DFT results

wet-chemical Si-Ge bond oxidation in SiGe (Si(OH)3-GeH3 cluster) by aqueous H2O2 containing NH3 (3 further explicit waters, etchant at 1 mol/L, its parts already together, multistep oxidation) was studied in ωB97M-V/SMD//B3LYP-D4 (remark: this method missed its lab check), where its Gibbs free energy of the reactant complex relative to the separated reactants at 25 °C equals 19.6 kJ/mol, its first transition-state free energy referenced to the reactants at infinite separation (silicon–oxygen bond formation, 25 °C) equals 48.8 kJ/mol, its relative Gibbs energy of the intermediate adduct (25 °C, separated reactants taken as zero) equals 35.3 kJ/mol, its relative free energy ΔG of transition state 2 (H transfer accompanying Ge–O formation and rupture of Si–Ge and O–O) at 25 °C with the separated reactants taken as zero equals 55.5 kJ/mol and its Gibbs free energy of the product complex relative to the separated reactants at 25 °C equals -445.4 kJ/mol.

A Co atom (in C11H10Co2O5; bonded to 4 C, and to 2 Pt of the surface) of the adsorbed product of the step CCTBA → CO* + C11H10Co2O5* (CCTBA dissociates at its Co-C bond) on pristine Pt(111) (coverage 0.94 per nm²) was studied in RPBE ΔSCF on r2SCAN+rVV10 geometries (remark: not checked against measurements; the program warned about the relaxation's electronic state; the product may have lower forms; less sure for a transition metal in a compound), where its core-level Co 2p3/2 binding-energy shift (relative to Co bonded to 5 C and Co in gaseous CCTBA, after adding the adsorbate-free surface's work function) equals -2.29 eV.